crystal & space group & theory & remark & result \\
\hline
Cd$_3$Pt$_4$In & I4/mmm, tetragonal & PET-OMAD-S (machine-learned potential) & - & elastic stiffness coefficient c$_{44}$ 63.15 GPa; Voigt-Reuss-Hill Poisson ratio ν$_{VRH}$ 0.351; speed of sound (longitudinal, polycrystalline) 3.845 km s⁻¹; speed of sound (shear waves, polycrystal) 1.843 km s⁻¹; Debye temperature from elastic constants 241.0 K \\
Fe$_3$CoPt$_2$ & P4/mmm, tetragonal & MACE-MPA-0 (machine-learned potential) & - & elastic stiffness coefficient c$_{44}$ 107.0 GPa; Voigt-Reuss-Hill Poisson ratio ν$_{VRH}$ 0.321; speed of sound (longitudinal, polycrystalline) 4.928 km s⁻¹; speed of sound (shear waves, polycrystal) 2.529 km s⁻¹; Debye temperature from elastic constants 355.6 K \\
AgGa$_4$AlSe$_8$ & P$\bar{4}$2m, tetragonal & SevenNet-l3i5 (machine-learned potential) & - & elastic stiffness coefficient c$_{44}$ 17.18 GPa; Voigt-Reuss-Hill Poisson ratio ν$_{VRH}$ 0.277; speed of sound (longitudinal, polycrystalline) 3.277 km s⁻¹; speed of sound (shear waves, polycrystal) 1.821 km s⁻¹; Debye temperature from elastic constants 204.3 K \\
Ti$_2$NiPd & P4mm, tetragonal & EAM (force field) & doubtful: it relaxed to a cell whose proportions differ from the given one's by over 8% & elastic stiffness coefficient c$_{44}$ 79.12 GPa; Voigt-Reuss-Hill Poisson ratio ν$_{VRH}$ 0.386 \\
SrZnSb & P6$_3$/mmc, hexagonal & PET-OMAD-S (machine-learned potential) & - & elastic stiffness coefficient c$_{44}$ 25.68 GPa; Voigt-Reuss-Hill Poisson ratio ν$_{VRH}$ 0.313; speed of sound (longitudinal, polycrystalline) 3.425 km s⁻¹; speed of sound (shear waves, polycrystal) 1.786 km s⁻¹; Debye temperature from elastic constants 198.3 K \\
ScTiAg$_8$ & P4/m, tetragonal & MACE-MPA-0 (machine-learned potential) & - & elastic stiffness coefficient c$_{44}$ 48.46 GPa; Voigt-Reuss-Hill Poisson ratio ν$_{VRH}$ 0.343; speed of sound (longitudinal, polycrystalline) 3.891 km s⁻¹; speed of sound (shear waves, polycrystal) 1.903 km s⁻¹; Debye temperature from elastic constants 243.0 K \\
ordered Sn$_{0.25}$Ge$_{0.5}$Si$_{0.25}$Se$_2$ & P$\bar{4}$, tetragonal & MACE-MPA-0 (machine-learned potential) & - & elastic stiffness coefficient c$_{44}$ 15.24 GPa; Voigt-Reuss-Hill Poisson ratio ν$_{VRH}$ 0.238; speed of sound (longitudinal, polycrystalline) 2.656 km s⁻¹; speed of sound (shear waves, polycrystal) 1.556 km s⁻¹; Debye temperature from elastic constants 165.9 K \\
TiPtGe & P6$_3$mc, hexagonal & PET-OMAD-S (machine-learned potential) & - & elastic stiffness coefficient c$_{44}$ 52.80 GPa; Voigt-Reuss-Hill Poisson ratio ν$_{VRH}$ 0.354; speed of sound (longitudinal, polycrystalline) 4.393 km s⁻¹; speed of sound (shear waves, polycrystal) 2.087 km s⁻¹; Debye temperature from elastic constants 278.1 K \\